According to DFT-HSE06, a Cr_Si center in zinc-blende SiGe [F-43m, cubic] (an ordered alloy, charge 0, spin 1, about Td symmetry, nucleus: Ge with 4 Si at 2.40 Å, 6.05 Å from the atom with the most spin, mean of 12 alike) (remark: may be spin-contaminated) has a net spin on the atom (in its Voronoi cell) of -0.019 electrons, a net s spin on the atom (in its PAW sphere) of -0.001 electrons, a net p spin on the atom (in its PAW sphere) of -0.011 electrons and a net d spin on the atom (in its PAW sphere) of -0.001 electrons. At the DFT-r2SCAN level, interstitial Co at the 30° Shockley partial in Ge [Fd-3m] (Burgers vector 1/6⟨112⟩, line along ⟨110⟩, glide plane (111), core structure: glide set, with its core atoms paired along the line, one defect per 16.1 Å of line) shows a distance from Co to its nearest atom (at the core, charge +1) of 2.38 Å, a Löwdin charge of Co (at the core, charge +1) of 0.75 e, a Hirshfeld moment of Co (at the core, charge +1) of 1.65 μB, a distance of its best site from the core's centre (charge +1) of 1.3 Å and an excess Voronoi volume of its best site in the clean core (charge +1) of 3.9 %. According to DFT-r2SCAN, an O atom (bonded to 1 In, 1 Ga and 1 Zn; 2.48 Å from the defect) at interstitial H (charge +1; as a hydroxyl; nearest metals Zn at 2.3 Å, Zn at 2.5 Å, Zn at 2.8 Å, Ga at 3.1 Å and Zn at 3.1 Å) in amorphous In-Ga-Zn-O (In:Ga:Zn = 3:1:2) (remark: not checked against measurements; a learned potential made the glass; without the cell's charged background, about 0.2 eV higher per unit of positive charge; with the core hole its sign may differ) has an initial-state O 1s binding-energy shift (relative to its element's mean in the defect-free film) of 0.15 eV and an initial-state O 1s binding-energy shift (relative to the same atom without the defect) of 0.02 eV. At the optB88-vdW//rev-vdW-DF2 level, atomic Cl adsorbed on Si-terminated NbSi2(10-12) precovered with 13.7 F per nm² (1.53 nm² cell) (remark: the same calculation in rev-vdW-DF2 missed its lab check on clean surfaces; the surface itself rearranges; may include a further rebuilding of the surface) shows an adsorption energy (negative if bound) of -3.21 eV and a change in adsorption energy from the clean surface (positive if weaker) of 0.46 eV. At the DFT-r2SCAN level, the H_i–V_Sc complex in cubic Sc2O3 [Ia-3, cubic] (charge 0, C1 symmetry, local vibrational mode: the highest of 4, mainly a stretch of O-H) shows a share of the mode's kinetic energy (on the defect's H) of 0.94, a share of the mode's kinetic energy (on an O 0.98 Å from the defect's H) of 0.06 and an angle of the motion from a ⟨111⟩ direction (for the defect's H) of 10 degrees. At the transition-state theory with Eckart tunneling on ωB97M-V//ωB97X-D3(BJ) level, the gas-phase ligand exchange GeH(CH2CH3)3 + Zn(C2H5)2 → Ge(CH2CH3)4 + ZnH(C2H5) (remark: not checked against measurements) shows a log10 of the rate constant in cm³ molecule⁻¹ s⁻¹ (100 °C, high-pressure limit) of -35.9, a log10 of the rate constant in cm³ molecule⁻¹ s⁻¹ (200 °C, high-pressure limit) of -31.8, a log10 of the rate constant in cm³ molecule⁻¹ s⁻¹ (300 °C, high-pressure limit) of -29.0 and a log10 of the rate constant in cm³ molecule⁻¹ s⁻¹ (400 °C, high-pressure limit) of -27.1. According to DFT-r2SCAN, β-Ga2O3 (C2/m) with P on 1.67% of the Ga sites (6.3×10²⁰ cm⁻³) (periodic array of neutral dopants, site beside 4 O, at the undoped r2SCAN lattice, site symmetry m, no spin-orbit coupling) (remark: not checked against measurements) has a dopant scattering potential for electrons (rms matrix element times cell volume, between states 0.56 Å⁻¹ apart and 0.92 eV from the band edge) of 11 eV Å³. According to optB88-vdW//rev-vdW-DF2, the reaction Ni(iPr-amd)2* → Ni(iPr-amd)* + iPr-amd* on Ni/Si-terminated NiSi(111) precovered with 1.3 N(CH3)2 per nm² (1.54 nm² cell, iPr-amd: N,N'-diisopropylacetamidinate) (remark: the same calculation in rev-vdW-DF2 missed its lab check on clean surfaces' barriers; the surface itself rearranges; the layer rearranges into a higher form than its reference, and a lower one may exist; the clean surface was searched harder than the layer; DFT didn't follow the whole path; the clean surface's value is doubtful) has an energy of the transition state less that on the clean surface, both relative to the gas of 0.39 eV. According to DFT (LDA), polar o-ZrO2 with 12.5% of the cations replaced by Ga and 3.12% of the O sites left vacant as compensation ((111) film at 0% biaxial strain, one quasi-random Zr28Ga4O62 cell, single domain, axis 1 the long one and 3 along the polarization as counted from fluorite) (remark: not checked against measurements; the polar phase is strongly distorted) has a piezoelectric constant e33 of -1.47 C/m², a piezoelectric constant e31 of 1.65 C/m², a piezoelectric constant e32 of -2.32 C/m², a piezoelectric constant e15 of 0.06 C/m² and a piezoelectric constant e24 of 0.77 C/m². At the DFT-r2SCAN level, Al on Si's site next to Si on Hf's site in HfSiO4 [I41/amd] (charge -1) (remark: such values missed their lab check) shows an initial-state O 1s binding-energy shift from the perfect crystal (one atom 3.6 Å from the defect's centre) of 0.33 eV and an initial-state O 1s binding-energy shift from the perfect crystal (one atom 3.8 Å from the defect's centre) of -0.98 eV. At the r²SCAN ΔSCF on r²SCAN+rVV10 geometries level, a Cl atom (in Cl4W; bonded to W, and to 2 Mo of the surface) of reacted WCl5 (split into Cl4W (on Mo and O) and Cl (on Mo)) on half-monolayer (2×1) phase of O in triply coordinated sites on Mo(110) (coverage 0.89 per nm²) (remark: its lab check passed, but had no case like this; other products may be lower) shows a core-level Cl 2p3/2 binding energy (from the Fermi level, calibrated to one measured line) of 199.00 eV. At the TASK on r²SCAN+rVV10 geometries level, R3m γ-InSe with 6.25% N_Se (N concentration 1.1×10²¹ cm⁻³) (bulk layered crystal, periodic array of neutral dopants, site beside 3 In (in its layer's upper half, along z), at the undoped r2SCAN+rVV10 lattice, site symmetry 3m, no spin-orbit coupling) (remark: not checked against measurements; another form is close in energy, and other methods may prefer it; its carriers are neither clearly free nor bound; the valence band edge is ill-defined) shows a calculated mean energy of the minority-spin impurity band in the gap (above the valence band edge) of 0.24 eV, a calculated bottom of the minority-spin impurity band in the gap (above the valence band edge) of 0.09 eV, a calculated top of the minority-spin impurity band in the gap (above the valence band edge) of 0.37 eV, a filling of the minority-spin impurity band in the gap of 0.0 %, a share on N of the minority-spin impurity band in the gap of 42 % and a share on N's neighbors of the minority-spin impurity band in the gap of 10 %.